Simulation summary

When the (11-20) surface of Mg2SSe (R3m) (10.1 Å film) is calculated with LDA, the surface energy is 0.63 J/m².
When the (10-10) surface of YIn2N3 (P-3m1) (8.9 Å film) is calculated with PET-MAD-S 1.6 (machine-learned potential), the surface energy is 2.56 J/m².
When the GaAl2In3P3As3 (0 1 0) surface (Cm, monoclinic) (12.3 Å thick film) is calculated with r2SCAN (remark: doubtful: it includes the strain energy of another functional's geometry), the surface energy is 0.78 J/m².
When the SnGe2Se2Te (11-20) surface (P3m1, trigonal) (6.2 Å thick film) is calculated with PBE, the surface energy is 0.30 J/m².